Computed values

Calculations on the reaction Si-O + NH3 → Si-NH2 + H-O of one molecule with one Si-O bond in amorphous carbon-doped silicon oxide (SiCOH) with a methyl/Si molar ratio of two thirds (represented by Si₂₇C₁₈O₄₅H₅₄) (at one 1.63 Å bond picked for a low transition state, with the attacked Si bonded to 4 O, and the leaving O to 2 Si at an angle of 126° to the bond, with the molecule beside it, before it reacts) with r2SCAN+rVV10 (remark: the glass is a bond-switching model) yield a Bader effective charge of the Si being attacked of 3.26 e, an atoms-in-molecules (AIM) net charge of the leaving oxygen of -1.64 e, a Bader charge on the N atom of the molecule of -1.18 e and a QTAIM charge of the transferred H atom of 0.40 e.

Calculations on the reaction Si-O + H2O → Si-OH + H-O of one molecule with one Si-O bond in BPSG oxide with atomic ratios B/Si = 3/14 and P/Si = 2/14 (simulation cell Si₂₈B₆P₄O₇₅) (at one 1.61 Å bond picked as typical, with the attacked Si bonded to 4 O, and the leaving O to 2 Si at an angle of 144° to the bond, with the molecule beside it, before it reacts) with r2SCAN+rVV10 (remark: the glass is a bond-switching model; other bonds change too) yield a Bader effective charge of the Si being attacked of 3.27 e, an atoms-in-molecules (AIM) net charge of the leaving oxygen of -1.63 e, a Bader charge on the O atom of the molecule of -1.39 e and a QTAIM charge of the transferred H atom of 0.67 e.

Calculations on the reaction Si-Si + HF → Si-F + H-Si of one molecule with one Si-Si bond in amorphous hydrogenated silicon with 10 at.% hydrogen content (simulated as H₁₂Si₁₀₈) (at one 2.43 Å bond picked for a low product, with the attacked Si bonded to 4 Si, and the leaving Si to 4 Si at angles of 62°, 91° and 119° to the bond, at the transition state) with r2SCAN+rVV10 (remark: a learned potential made the glass; other bonds change too; the highest of 2 saddles) yield a Bader effective charge of the Si being attacked of 0.03 e, an atoms-in-molecules (AIM) net charge of the leaving silicon of -0.16 e, a Bader charge on the F atom of the molecule of -0.78 e and a QTAIM charge of the transferred H atom of 0.16 e.

With r2SCAN+rVV10, we obtain for the reaction Si-O + H2O → Si-OH + H-O of one molecule with one Si-O bond in amorphous phase of HfSiO₄ (at one 1.59 Å bond picked for a low transition state, with the attacked Si bonded to 4 O, and the leaving O to 1 Si and 1 Hf at an angle of 117° to the bond, before the molecule comes) (remark: a learned potential made the glass) a Bader effective charge of the Si being attacked of 3.24 e and an atoms-in-molecules (AIM) net charge of the leaving oxygen of -1.45 e.

Calculations on the reaction Si-O + HCl → Si-Cl + H-O of one molecule with one Si-O bond in amorphous organosilicate dielectric (SiCOH) with a CH₂ bridge fraction of 0.25 (model composition Si₃₂C₁₆O₄₈H₃₂) (at one 1.63 Å bond picked for a low transition state, with the attacked Si bonded to 2 O and 2 C, and the leaving O to 2 Si at an angle of 134° to the bond, in the product) with r2SCAN+rVV10 (remark: the glass is a bond-switching model; the attacked bond doesn't fully break) yield a Bader effective charge of the Si being attacked of 2.95 e, an atoms-in-molecules (AIM) net charge of the leaving oxygen of -1.51 e, a Bader charge on the Cl atom of the molecule of -0.76 e and a QTAIM charge of the transferred H atom of 0.66 e.

Calculations on the reaction Si-N + HBr → Si-Br + H-N of one molecule with one Si-N bond in Si₃₆N₂₂C₂₈H₅₄ model of a-SiCN:H at 39 at% H (at one 1.77 Å bond picked for a low transition state, with the attacked Si bonded to 1 H, 1 N and 2 C, and the leaving N to 1 H and 2 Si at angles of 114° and 121° to the bond, in the product) with r2SCAN+rVV10 (remark: the glass is a bond-switching model) yield a Bader effective charge of the Si being attacked of 2.68 e, an atoms-in-molecules (AIM) net charge of the leaving nitrogen of -1.62 e, a Bader charge on the Br atom of the molecule of -0.70 e and a QTAIM charge of the transferred H atom of 0.42 e.

With r2SCAN+rVV10, we obtain for the reaction Si-O + HF → Si-F + H-O of one molecule with one Si-O bond in bond-switch-generated a-SiO₂ of normal density (at one 1.62 Å bond picked for a low transition state, with the attacked Si bonded to 4 O, and the leaving O to 2 Si at an angle of 122° to the bond, with the molecule beside it, before it reacts) (remark: the glass is a bond-switching model) a Bader effective charge of the Si being attacked of 3.26 e, an atoms-in-molecules (AIM) net charge of the leaving oxygen of -1.62 e, a Bader charge on the F atom of the molecule of -0.78 e and a QTAIM charge of the transferred H atom of 0.75 e.

With r2SCAN+rVV10, we obtain for the reaction Si-CH3 + H2 → Si-H + CH4 of one molecule with one Si-CH3 bond in low-k organosilicate glass (SiCOH) with a 1:1 CH3:Si ratio (Si₂₂C₂₂O₃₃H₆₆ supercell) (at one 1.85 Å bond picked for a low product, with the attacked Si bonded to 3 O and 1 C, and the leaving C to 3 H and 1 Si at angles of 110°, 110° and 113° to the bond, in the product) (remark: the glass is a bond-switching model) a Bader effective charge of the Si being attacked of 3.12 e and a net Bader charge on the reacting molecule's attacking H of -0.68 e.